Computed values

compound	system	method	remark	relative energy with respect to AbBcBbA BcCaCcB stacking [meV per unit cell]	van der Waals gap (distance between facing atomic planes) [Å]	potential step (top vacuum minus bottom vacuum) [mV]
bilayer of WSiGeN4 (N-Ge-N-W-N-Si-N from the bottom) on WSi2N4 with its upper layer shifted 7/12 of the cell's long diagonal from AbBcBbA AbBcBbA stacking	sites lettered from the bottom, anions in capitals, strained to a common lattice, AbBcBbA BcCaCcB is at 1/3	r2SCAN+rVV10	not checked against measurements	11.23	2.990	491.8